Simulation summary

At the HSE06 level, NaB₂CN [Pmmn] shows a calculated band gap of 1.67 eV.

At the DD-RSH-CAM level, BeCl₂ [I4̄3m] shows a calculated band gap of 10.58 eV.